{"formula": "gas-phase reaction SiCl2(C2H4) → SiCl2 + C2H4", "xc": "ωB97M-V//PBE0-D3(BJ)", "remark": "not checked against measurements", "DH_298 (bond dissociation enthalpy) [kJ/mol]": 91.9, "Gibbs free energy of reaction at 298 K and 1 bar [kJ/mol]": 42, "Gibbs free energy of reaction at 500 K and 1 bar [kJ/mol]": 8, "Gibbs free energy of reaction at 700 K and 1 bar [kJ/mol]": -25}
{"formula": "gas-phase reaction ZrCl3(acac) → ZrCl2(acac) + Cl", "case": "acac: acetylacetonato", "xc": "r²SCAN-D4//PBE0-D3(BJ)", "remark": "not checked against measurements", "DH_298 (bond dissociation enthalpy) [kJ/mol]": 397.6}
{"formula": "the gas-phase reaction Te(nPr)2 → Te(nPr) + nPr", "xc": "ωB97M-V//PBE0-D3(BJ)", "DH_298 (bond dissociation enthalpy) [kJ/mol]": 213.5, "Gibbs free energy of reaction at 298 K and 1 bar [kJ/mol]": 155, "Gibbs free energy of reaction at 500 K and 1 bar [kJ/mol]": 113, "Gibbs free energy of reaction at 700 K and 1 bar [kJ/mol]": 71}
{"formula": "the gas-phase reaction PMe2(OSiMe3) → PMe2 + OSiMe3", "xc": "ωB97M-V//PBE0-D3(BJ)", "remark": "not checked against measurements", "DH_298 (bond dissociation enthalpy) [kJ/mol]": 421.2, "Gibbs free energy of reaction at 298 K and 1 bar [kJ/mol]": 366, "Gibbs free energy of reaction at 500 K and 1 bar [kJ/mol]": 326, "Gibbs free energy of reaction at 700 K and 1 bar [kJ/mol]": 287}
{"formula": "gas-phase reaction TaHF4 → TaHF3 + F", "xc": "ωB97M-V//PBE0-D3(BJ) in PySCF", "DH_298 (bond dissociation enthalpy) [kJ/mol]": 580.3}
{"formula": "gas-phase reaction ZrCl3(OCH2CF3) → ZrCl3 + OCH2CF3", "xc": "ωB97M-V//PBE0-D3(BJ)", "remark": "not checked against measurements", "DH_298 (bond dissociation enthalpy) [kJ/mol]": 479.1, "Gibbs free energy of reaction at 298 K and 1 bar [kJ/mol]": 426, "Gibbs free energy of reaction at 500 K and 1 bar [kJ/mol]": 387, "Gibbs free energy of reaction at 700 K and 1 bar [kJ/mol]": 349}
{"formula": "the gas-phase reaction V(NHMe)4 → V(NHMe)3 + NHMe", "xc": "ωB97M(2)//PBE0-D3(BJ)", "remark": "not checked against measurements", "DH_298 (bond dissociation enthalpy) [kJ/mol]": 328.9}
{"formula": "the gas-phase reaction InBr3(NHMe2) → InBr3 + HNMe2", "xc": "r²SCAN-D4//PBE0-D3(BJ)", "remark": "this method missed its lab check", "DH_298 (bond dissociation enthalpy) [kJ/mol]": 134.3}
{"formula": "gas-phase reaction AsH2(NEtMe) → AsH2 + NEtMe", "xc": "r²SCAN-D4//PBE0-D3(BJ)", "remark": "not checked against measurements", "DH_298 (bond dissociation enthalpy) [kJ/mol]": 196.9}
{"formula": "gas-phase reaction SiMe3(OAc) → SiMe3 + OAc", "xc": "ωB97M(2)//PBE0-D3(BJ)", "remark": "not checked against measurements", "DH_298 (bond dissociation enthalpy) [kJ/mol]": 517.7}
{"formula": "gas-phase reaction MoO2Cl2(NH3) → MoO2Cl2 + NH3", "xc": "r²SCAN-D4//PBE0-D3(BJ)", "remark": "this method missed its lab check", "DH_298 (bond dissociation enthalpy) [kJ/mol]": 66.1}
{"formula": "gas-phase reaction Li(tfac) → Li + tfac", "case": "tfac: trifluoroacetylacetonato", "xc": "PBE0-D3(BJ)", "remark": "not checked against measurements", "DH_298 (bond dissociation enthalpy) [kJ/mol]": 488.0, "entropy change of the reaction at 298 K and 1 bar [J/(mol K)]": 136}
{"formula": "gas-phase reaction Nb(SiH3)F4 → NbF4 + SiH3", "xc": "ωB97M-V//PBE0-D3(BJ)", "remark": "not checked against measurements", "DH_298 (bond dissociation enthalpy) [kJ/mol]": 172.2, "Gibbs free energy of reaction at 298 K and 1 bar [kJ/mol]": 129, "Gibbs free energy of reaction at 500 K and 1 bar [kJ/mol]": 99, "Gibbs free energy of reaction at 700 K and 1 bar [kJ/mol]": 69}
{"formula": "gas-phase reaction ScCp2(NCO) → ScCp2 + NCO", "xc": "PBE0-D3(BJ)", "remark": "not checked against measurements", "DH_298 (bond dissociation enthalpy) [kJ/mol]": 480.6, "entropy change of the reaction at 298 K and 1 bar [J/(mol K)]": 174}
{"formula": "gas-phase reaction Cu(tfac)2 → Cu(tfac) + tfac", "case": "tfac: trifluoroacetylacetonato", "xc": "PBE0-D3(BJ)", "remark": "not checked against measurements", "DH_298 (bond dissociation enthalpy) [kJ/mol]": 310.7, "entropy change of the reaction at 298 K and 1 bar [J/(mol K)]": 213}
{"formula": "the gas-phase reaction Zn(dmap)2 → Zn(dmap) + dmap", "case": "dmap: 1-dimethylamino-2-propoxo", "xc": "PBE0-D3(BJ)", "remark": "not checked against measurements", "DH_298 (bond dissociation enthalpy) [kJ/mol]": 387.5, "entropy change of the reaction at 298 K and 1 bar [J/(mol K)]": 225}